Compound & Symmetry & Theory & Elastic constant C$_{33}$ [GPa] & Elastic constant C$_{44}$ [GPa] & Isotropic Poisson ratio (VRH) \\
\hline
Ti$_2$ZrVGe$_2$ & P$\bar{4}$m2, No. 115 & DFT (PBEsol) & 298.3 & 66.81 & 0.355 \\